Simulation summary

compound, method, interface energy per unit area [J m⁻²]
BP (001) covered by Ru2Si, r2SCAN meta-GGA, 1.29
AlN (0001) covered by ScNiSi, r2SCAN meta-GGA, 1.85